First-principles data

Crystal  Space group  System  Method  Work function [eV]  expt.
Y₂Pd₄Zn₃ (021) surface  Cmce, orthorhombic  -  r²SCAN  4.02  -
In₂BiSe (103) surface  I4₁/amd, tetragonal  -  r2SCAN+rVV10  4.44  -
MgPtIn (013) surface  Pnma, orthorhombic  -  r2SCAN+rVV10  4.32  -
Mn₃FeGa₄ (102) surface  P4/mmm, tetragonal  -  r²SCAN  4.31  -
BaGaN  Cmcm  (111) surface  r²SCAN  2.74  -
AlB2-type scandium diboride (112̄2) surface  P6/mmm, hexagonal  -  r²SCAN  3.67  ScB2 (P6/mmm): work function 2.9 eV (298 K)
LaCo₄B (101̄1) surface  P6/mmm, hexagonal  -  r²SCAN  3.29  -
ZrPt2In7  I4/mmm  (116) surface  r²SCAN  4.32  -
ScFeCo₂ (112̄6) surface  R3̄m, rhombohedral  -  r²SCAN  3.96  -
TiPd₂Al₃ (110) surface  P4/mmm, tetragonal  -  r²SCAN  4.62  -
ScMg₂Ag (100) surface  F4̄3m, cubic  -  r²SCAN  3.33  -
KPd₃Hg₂ (213̄0) surface  P6/mmm, hexagonal  -  r²SCAN  3.34  -
LaNi₂In₂ (401̄) surface  C2/m, monoclinic  nonmagnetic calculation  r2SCAN+rVV10  3.85  -
Cu3AsS4  P-43m  (110) surface  r²SCAN  5.44  -
La3Sn4  Cmcm  (010) surface  r²SCAN  3.19  -
FePd₂ (0001) surface  P3̄m1, trigonal  -  r²SCAN  4.62  -